With transition-state theory on rev-vdW-DF2//r2SCAN+rVV10 (no better than guessing on published processes), we obtain for the initial uptake of PCl3 with no inhibitor on bare (100)-oriented Si substrate with p(2×2)-ordered buckled dimers vs. an a-Al2O3 substrate with 7.2 surface OH groups/nm² (p_precursor = 10 Pa) (remark: this method missed its lab check on sticking probabilities; first steps on ideal surfaces, not a film's selectivity; one patch of a glass that a learned potential made; the limits are for a further step that takes 1 s or no time; the slab has a lower form; this approach missed its lab check on selectivity; uptake on Al2O3 may be too low; uptake on bare Si may be too high) a lower bound on log10 of the ratio of the uptake rate on bare Si to that on Al2O3 at 400 °C of 0.0, a lower bound on log10 of the ratio of the uptake rate on bare Si to that on Al2O3 at 500 °C of 0.0, a lower bound on log10 of the ratio of the uptake rate on bare Si to that on Al2O3 at 600 °C of -0.3, a high end of the range of log10(rate of uptake on adsorbate-free Si / rate on Al2O3) at 400 °C of 6.7, a high end of the range of log10(rate of uptake on adsorbate-free Si / rate on Al2O3) at 500 °C of 6.5 and a high end of the range of log10(rate of uptake on adsorbate-free Si / rate on Al2O3) at 600 °C of 6.0.